Compound, Space group, Case, Method, Remark, Result
BaInPd(010) slab, C2/m, 4.7 Å thick layer, r2SCAN+SOC, -, density of states within about 0.2 eV of the Fermi energy 0.546 states/eV per atom
CdCl₂F₂Rb₂, I4/mmm, -, PET-MAD-S 1.6 (machine-learned potential), -, elastic stiffness constant C44 9.77 GPa; Poisson's ratio (Voigt–Reuss–Hill average) 0.274; polycrystalline longitudinal elastic wave velocity v_l 3.582 km s⁻¹; aggregate shear-wave velocity V_S 2.000 km s⁻¹; Debye temperature from elastic constants 230.7 K
KO₄Pt₂Rb(010) slab, Amm2, 11.8 Å thick layer, GGA-PBEsol, -, density of states within about 0.2 eV of the Fermi energy 0.529 states/eV per atom
At₂Cl₂Cs₂Pb(100) slab, I4/mmm, 8.5 Å thick layer, HSE, -, calculated bandgap 2.98 eV
Be2Ge2PAs3, C2, -, GGA-PBEsol, -, m_h* (harmonic average over directions) 0.213 m_0; polycrystalline shear modulus in the Voigt-Reuss-Hill approximation 56.08 GPa; Young's modulus E in the Hill approximation 136.0 GPa; Poisson's ratio (Voigt–Reuss–Hill average) 0.212; polycrystalline longitudinal elastic wave velocity v_l 5.793 km s⁻¹; aggregate shear-wave velocity V_S 3.501 km s⁻¹
VZn7, Fm-3m, "Hf substituting for V, 1 in 4", r²SCAN, -, density of states within about 0.4 eV of the Fermi energy 0.394 states/eV per atom
BaMnO3, R3m, "neutral Mn vacancy (site 3 of 3), 30-atom cell, from the pure elements", HSE, doubtful: it includes the strain energy of another functional's geometry, defect formation enthalpy ΔH_f 10.16 eV
AgCuHgSiS4, I-4, "Sb substituting for S, 1 in 16", GGA-PBEsol, -, energy of substitution 1.81 eV
Li₂O₆PdTe, R3, "point defect Pdᵢ⁰, supercell size: 40 atoms", HSE, -, maximum host-atom displacement 0.305 Å
Mn₄Ti₃V, P4/mmm, "point defect Vac_{Ti}⁰ (site 1 of 2), supercell size: 32 atoms", GGA-PBEsol, -, density of states within about 0.4 eV of the Fermi energy 0.986 states/eV per atom; near-E_F spin polarization -17.01 %; net μ_spin per cell 7.054 Bohr magnetons; maximum spin magnetic moment on a single atom 1.233 Bohr magnetons
Mo₂S₁₀Sn₂W, Cm, "nanosheet, 2L", HSE06+D3, -, IP 6.07 eV
Ag₂AuIn₂Pd₂(100) slab, C2/m, 4.6 Å thick layer, optPBE-vdW, doubtful: it includes the strain energy of another functional's geometry, surface energy σ 0.87 J m⁻²
InO₃Sb, R3̄, "nanosheet, 2L", MS0, -, electron affinity (EA) 2.23 eV
AuBaGdSe₃, Cmcm, "point defect V_{Au}⁰, supercell size: 36 atoms", HISS, "doubtful: the k-mesh, or the interpolation on it, may be too coarse", calculated maximum bandgap in the neighbourhood of the Fermi energy 2.109 eV
S₂Se₂SnV, P3̄m1, "point defect Bi_{Sn}, 1/4 substitution", r²SCAN, -, density of states within about 0.4 eV of the Fermi energy 0.415 states/eV per atom; near-E_F spin polarization 62.63 %; net μ_spin per cell 4.028 Bohr magnetons; maximum spin magnetic moment on a single atom 1.366 Bohr magnetons
CaNbO₇Si₂, C2, "point defect Hᵢ⁰, 33-atom supercell, elemental reference states", HSE, doubtful: it includes the strain energy of another functional's geometry, defect formation enthalpy ΔH_f 0.28 eV
Hg4S3Se, P3m1, "Te substituting for Se (site 2 of 2), 1 in 6", HSE, -, calculated E_LUMO − E_HOMO 0.058 eV
Cd₃MgS₂Se₂, C2/m, -, GGA-PBEsol, -, calculated bandgap 0.19 eV
In₂S₄Te, I4/m, -, r²SCAN, -, cell volume per atom 26.7 Å^3/atom
Ta2W, P-3m1, "(0001) surface, 8.5 Å film", EAM (force field), -, surface energy σ 2.90 J m⁻²
Mn₂O₈Sn₃, C2/m, -, HSE, -, unit cell dimension a 10.35 Å; unit-cell parameter b 6.201 Å; c-axis lattice parameter 5.374 Å; mass density 5.855 g/cm³; avg. NN distance r_NN 2.052 Å; lattice parameter β (conventional cell) 102.2 degrees
Ge₃Mn₄Rh₄Ru₄Si, P4̄3m, -, GGA-PBEsol, -, enthalpy of formation -0.38 eV per atom
AlGaTl₁₆, C2/m, -, HSE, -, calculated bandgap 0.00 eV
CrB-type BMn, -, "point defect C_{B}, x_C = 12.5%", HSEsol, -, density of states within about 0.4 eV of the Fermi energy 0.265 states/eV per atom; near-E_F spin polarization -20.12 %; net μ_spin per cell 22.84 Bohr magnetons; maximum spin magnetic moment on a single atom 3.144 Bohr magnetons
Al₂CoNi₂(001) slab, I4/mmm, 7.2 Å thick layer, mBEEF, -, density of states within about 0.2 eV of the Fermi energy 0.717 states/eV per atom
GaInSb₂, I4̄2d, "point defect Al_{In}, 1/8 substitution", vdW-DF-C09, doubtful: it includes the strain energy of another functional's geometry, energy of substitution -0.12 eV
GaIn₂PSb₂, P3m1, -, MACE-MPA-0 (machine-learned potential), -, incompressibility 49 GPa
Y4CN, Imma, "(110) surface, 10.0 Å film", TM, -, density of states within about 0.2 eV of the Fermi energy 0.818 states/eV per atom
Ag₅Au₇, C2/m, "point defect Pd_{Ag} (next to 5 Ag and 7 Au), 1/15 substitution", r²SCAN, -, "unit cell dimension a 12.42 Å; unit-cell parameter b 4.132 Å; c-axis lattice parameter 9.102 Å; doped-site bond distance d_avg, averaged over the 12 nearest neighbours 2.887 Å; relative variation of the volume per atom -0.396 %"
In4Ga2AsSb5, P3m1, "Sn substituting for In (site 2 of 4), 1 in 12", r²SCAN, doubtful, energy of substitution 0.74 eV
Nb4VC5, C2/m, "B substituting for C (next to 4 Nb and 2 V), 1 in 15", GGA-PBEsol, -, density of states within about 0.4 eV of the Fermi energy 0.414 states/eV per atom
Ni₂PtZr₂(100) slab, P4/mbm, 3.4 Å thick layer, PBEsol+DMFT, -, highest long-lived on-site d-electron moment in the paramagnetic (PM) phase 0.098 Bohr magnetons; maximum equal-time d-shell moment 1.044 Bohr magnetons; effective mass enhancement 1.127